Computed values

* monoclinic HfO2 (space group #14), lanthanum–copper defect pair (La_Hf–Cu_i), charge -1, spin 1/2, about C1 symmetry, nucleus: La with 7 O at 2.24 to 2.46 Å, part of the defect, 3.05 Å from the atom with the most spin: PBEsol on HSE06 geometries (remark: this charge is never the stable one) spin-up minus spin-down electron count in the atom's Voronoi cell 0.001 electrons
* ZnGaInO4 (space group #10), nitrogen–nitrogen defect pair (NO–NO), Ga and Zn ordered in rows, charge -1, spin 1/2, on the O site with 2 Ga and 2 Zn at a mean 2.03 Å and the O site with 2 Ga and 2 Zn at a mean 2.03 Å, about C1 symmetry, nucleus: O with 1 Ga at 1.84 Å and 2 Zn at 1.92 to 2.02 Å, 2.83 Å from the atom with the most spin: r²SCAN on HSE06 geometries spin-up minus spin-down electron count in the atom's Voronoi cell 0.042 electrons
* cassiterite (SnO2), gallium–niobium defect pair (GaSn–NbSn), charge +1, spin 1/2, about Cs symmetry, nucleus: Sn with 6 O at 2.06 to 2.07 Å, 4.67 Å from the atom with the most spin: PBEsol on HSE06 geometries spin-up minus spin-down electron count in the atom's Voronoi cell -0.001 electrons
* ordered Hf0.5Zr0.5O2 (space group #7), lanthanum–titanium defect pair (LaHf–TiHf), polar orthorhombic phase, Hf and Zr in alternate (001) planes, charge 0, spin 1/2, about C1 symmetry, nucleus: Ti with 7 O at 1.86 to 2.40 Å, part of the defect, 2.16 Å from the atom with the most spin: HSE06 (remark: a lower, rearranged state exists) spin-up minus spin-down electron count in the atom's Voronoi cell -0.037 electrons, PAW-sphere s spin population of the atom -0.002 electrons, atomic p spin population ρ_p (PAW sphere) -0.003 electrons, d-orbital spin population in the atom's PAW sphere -0.035 electrons